Calculated properties

[transition-state theory on HSE06-D3(BJ)//r2SCAN+rVV10] amorphous Al2O3 surface bearing 7.2 OH groups per nm², reaction O-H* + AlMe3 → O-AlMe2* + CH4 (AlMe3 = trimethylaluminium) at a full inhibitor layer of aniline (bound by aniline + OH* → C6H6N* + H2O; 4.5 per nm²), 1.11 nm² cell, gas at 10 Pa (remark: not checked against measurements; one patch of a glass that a learned potential made; the slab has a lower form; with estimated vibrations): log10 of the net rate per site in s⁻¹ at 150 °C, ignoring competing reactions = -11.3, log10 of the net rate per site in s⁻¹ at 250 °C, ignoring competing reactions = -9.8, log10 of the net rate per site in s⁻¹ at 350 °C, ignoring competing reactions = -8.8